Calculated properties

oxygen interstitial (O_i) in a-InGaZnO4 quenched at a rate of 270 K/ps, at a site where it rests at charge 0 as a peroxide ion, with O bonded to Zn at 1.91 Å, Ga at 2.05 Å, and O bonded to Ga at 1.98 Å, Zn at 1.99 Å; HISS (remark: a learned potential made the glass; not checked against measurements, and a related check on crystals missed; a single hole may be bound too weakly; one site in one model); (1−/0) charge transition level below the CBM 1.69 eV; (2−/1−) charge transition level below the CBM 1.61 eV; (1−/0) charge transition level above the VBM 1.68 eV; (2−/1−) charge transition level above the VBM 1.76 eV